First-principles data

Li2 Mg1 S1 Se3 Sn1 in #8
functional: PBEsol
lowest optical phonon frequency at Γ (imaginary shown as negative): 64.89 cm⁻¹
direction-averaged optical dielectric constant: 5.425
static refractive index n(0) averaged over directions: 2.329

Bi1 Cd1 I6 Rb1 in #149
functional: PBEsol
remark: without LO-TO splitting
highest phonon wavenumber at q = 0 (without LO–TO splitting): 131 cm⁻¹